crystal & case & theory & remark & stable charge with the Fermi level at the VBM of amorphous InGa3Zn2O8 [e] & stable charge with the Fermi level at the CBM of amorphous InGa3Zn2O8 [e] \\
\hline
Ag_i near the a-Al2O3/a-InGa3Zn2O8 interface & in a-InGa3Zn2O8, 1.5 Å from interface 2, nearest neighbours 4 O (q = +3) and 3 O + 1 Zn (q = +1) & HSE & one site in one model; shallow levels aren't counted; includes a wider rearrangement of the stack; the defect moves or rebonds away from this site & 3 & 1 \\
Ga-on-Hf substitutional defect near the amorphous HfO2/amorphous InGa3Zn2O8 heterointerface & z = 0.8 Å into a-HfO2 (z = 0 at interface 2), bonding neighbors: 6 O & TASK & one site in one model; shallow levels aren't counted & 1 & -1 \\